compound	space group	system	theory	result
zirconium titanium ruthenium nitride (ZrTiRuN$_3$)	P312	-	HSE06	formation energy from the elements -1.02 eV atom⁻¹
cesium hafnium fluoride (Cs$_2$HfF$_6$)	P$\bar{3}$m1	same cell size and shape as Fr$_2$HfF$_6$	PBEsol	minimum optical phonon frequency ω$_{min}$ at the Γ point (imaginary modes negative) 37.21 cm-1; average electronic part of the relative permittivity 2.272; static refractive index n(0) averaged over directions 1.507; birefringence Δn (n$_e$ − n$_o$) -0.025
Ti$_4$IrPd intermetallic	P4/mmm	-	mBEEF	formation energy from the elements -0.64 eV atom⁻¹
Ag2 Cl6 S1	C2/m	-	HSE06	formation energy from the elements -0.24 eV atom⁻¹